DFT results

With DFT-r2SCAN, we obtain for YAuIn (space group P-62m) a V_zz(Y) of -3.45 ×10²¹ V/m², an yttrium electric field gradient (EFG) asymmetry parameter of 0.70, a V_zz(In) of -6.61 ×10²¹ V/m², an indium electric field gradient (EFG) asymmetry parameter of 0.45, an In NQCC (absolute value) of 123 MHz and a highest pure quadrupole resonance frequency of indium of 20.2 MHz.
With DFT-r2SCAN, we obtain for Y2Co2Al (space group Immm) a V_zz(Al) of 2.52 ×10²¹ V/m², an aluminum electric field gradient (EFG) asymmetry parameter of 0.47, an Al NQCC (absolute value) of 8.94 MHz and a highest pure quadrupole resonance frequency of aluminum of 2.58 MHz.
Calculations on In5RhHf (space group P4/mmm) with DFT-r2SCAN yield a V_zz(Hf) of -6.87 ×10²¹ V/m², a hafnium electric field gradient (EFG) asymmetry parameter of 0.00, a Hf NQCC (absolute value) of 560 MHz, a highest pure quadrupole resonance frequency of hafnium of 120 MHz, a V_zz(Rh) of 0.71 ×10²¹ V/m² and a rhodium electric field gradient (EFG) asymmetry parameter of 0.00.
With r2SCAN+U, we obtain for WTl2NaF6 (space group C2/m) a V_zz(W) of -0.64 ×10²¹ V/m² and a tungsten electric field gradient (EFG) asymmetry parameter of 0.99.